DFT results

surface reaction HCOOH(ads) + I(ads) → HCOO(ads) + HI(ads) on Mo(110) / harmonic transition-state theory on rev-vdW-DF2 (remark: this method missed its lab check on barriers) / log10 of the forward rate constant in s⁻¹ (200 °C, per site at unit coverages) 0.4 / log10 of the forward rate constant in s⁻¹ (300 °C, per site at unit coverages) 2.6 / log10 of the forward rate constant in s⁻¹ (400 °C, per site at unit coverages) 4.1 / log10 of the backward rate constant in s⁻¹ (300 °C, per site at unit coverages) 12.5